Compound  Symmetry  System  Functional  Remark  Result
Be1 P2 Sn1  I$\bar{4}$2d  Sn vacancy  r2SCAN with HSE06 band edges  further charges may be stable  zero phonon line (electron capture at charge +1) 1.29 eV; relaxation energy (electron capture at charge +1) 0.33 eV; mean phonon energy (electron capture at charge +1) 27 meV; lower bound on the Huang Rhys factor (electron capture at charge +1) 12.4; classical barrier to nonradiative capture (electron capture at charge +1) 0.68 eV; emission peak if radiative (electron capture at charge +1) 0.95 eV
Sr(NO3)2  Pa-3  Sr vacancy  r2SCAN with HSE06 band edges  -  zero phonon line (electron capture at charge -1) 2.40 eV; relaxation energy (electron capture at charge -1) 1.18 eV; mean phonon energy (electron capture at charge -1) 84 meV; classical barrier to nonradiative capture (electron capture at charge -1) 0.32 eV; emission peak if radiative (electron capture at charge -1) 1.22 eV; emission width at 300 K (electron capture at charge -1) 0.77 eV
wurtzite SiC  -  Co-on-Si substitution  HSE06  -  zero phonon line (hole capture at charge -2) 1.66 eV; relaxation energy (hole capture at charge -2) 0.29 eV; mean phonon energy (hole capture at charge -2) 86 meV; lower bound on the Huang Rhys factor (hole capture at charge -2) 3.4; classical barrier to nonradiative capture (hole capture at charge -2) 1.62 eV; emission peak if radiative (hole capture at charge -2) 1.37 eV
corundum-type Ga$_{2}$O$_{3}$  -  Tm-on-Ga substitution  r2SCAN with HSE06 band edges  -  zero phonon line (electron capture at charge +1) 3.85 eV; relaxation energy (electron capture at charge +1) 1.28 eV; mean phonon energy (electron capture at charge +1) 53 meV; lower bound on the Huang Rhys factor (electron capture at charge +1) 24.1; classical barrier to nonradiative capture (electron capture at charge +1) 1.29 eV; emission peak if radiative (electron capture at charge +1) 2.57 eV
Ag1 Cu2 Nb1 Se4  P$\bar{4}$2m  Se vacancy  r2SCAN+rVV10 with HSE06 band edges  -  zero phonon line (electron capture at charge +1) 1.71 eV; relaxation energy (electron capture at charge +1) 0.66 eV; mean phonon energy (electron capture at charge +1) 7 meV; lower bound on the Huang Rhys factor (electron capture at charge +1) 90.7; classical barrier to nonradiative capture (electron capture at charge +1) 0.42 eV; emission peak if radiative (electron capture at charge +1) 1.05 eV
Mg6 O8 Ti1  Fm$\bar{3}$m  Mg-on-Ti antisite defect  r2SCAN with HSE06 band edges  further charges may be stable  zero phonon line (electron capture at charge -1) 3.12 eV; relaxation energy (electron capture at charge -1) 1.17 eV; mean phonon energy (electron capture at charge -1) 66 meV; lower bound on the Huang Rhys factor (electron capture at charge -1) 17.7; classical barrier to nonradiative capture (electron capture at charge -1) 0.81 eV; emission peak if radiative (electron capture at charge -1) 1.95 eV
Al3 Cs2 F12 Li1  R$\bar{3}$m  F self-interstitial  r2SCAN with HSE06 band edges  -  zero phonon line (electron capture at charge 0) 6.76 eV; relaxation energy (electron capture at charge 0) 3.71 eV; emission peak if radiative (electron capture at charge 0) 3.05 eV; emission width at 300 K (electron capture at charge 0) 1.14 eV
γ-Ca$_{2}$SiO$_{4}$  -  Cl-on-O substitution, 8d site (0.16, 0.56, 0.3)  r2SCAN with HSE06 band edges  -  zero phonon line (hole capture at charge -1) 4.55 eV; relaxation energy (hole capture at charge -1) 1.47 eV; mean phonon energy (hole capture at charge -1) 67 meV; lower bound on the Huang Rhys factor (hole capture at charge -1) 22.0; classical barrier to nonradiative capture (hole capture at charge -1) 1.62 eV; emission peak if radiative (hole capture at charge -1) 3.09 eV
rhombohedral BaTiO$_{3}$  -  Ru-on-Ti substitution  HSE06  -  zero phonon line (electron capture at charge +1) 2.23 eV; relaxation energy (electron capture at charge +1) 0.87 eV; mean phonon energy (electron capture at charge +1) 72 meV; lower bound on the Huang Rhys factor (electron capture at charge +1) 12.2; classical barrier to nonradiative capture (electron capture at charge +1) 0.53 eV; emission peak if radiative (electron capture at charge +1) 1.36 eV
Pb(OH)I  Pnma  O vacancy  r2SCAN with HSE06 band edges  -  zero phonon line (hole capture at charge -2) 3.25 eV; relaxation energy (hole capture at charge -2) 0.67 eV; mean phonon energy (hole capture at charge -2) 36 meV; classical barrier to nonradiative capture (hole capture at charge -2) 2.49 eV; emission peak if radiative (hole capture at charge -2) 2.58 eV; emission width at 300 K (hole capture at charge -2) 0.47 eV
O20 Sn7 Ti3  Cmmm  Sb-on-Sn substitution, Wyckoff 4l, x/a = 0, y/b = 0.5, z/c = 0.1  r2SCAN with HSE06 band edges  -  zero phonon line (hole capture at charge 0) 3.10 eV; relaxation energy (hole capture at charge 0) 0.65 eV; mean phonon energy (hole capture at charge 0) 80 meV; lower bound on the Huang Rhys factor (hole capture at charge 0) 8.2; classical barrier to nonradiative capture (hole capture at charge 0) 2.29 eV; emission peak if radiative (hole capture at charge 0) 2.45 eV
BaCu2GeSe4  P3121  Cr on Cu's site  r2SCAN+rVV10 with HSE06 band edges  -  zero phonon line (electron capture at charge +1) 0.99 eV; relaxation energy (electron capture at charge +1) 0.15 eV; mean phonon energy (electron capture at charge +1) 22 meV; lower bound on the Huang Rhys factor (electron capture at charge +1) 6.6; classical barrier to nonradiative capture (electron capture at charge +1) 1.20 eV; emission peak if radiative (electron capture at charge +1) 0.84 eV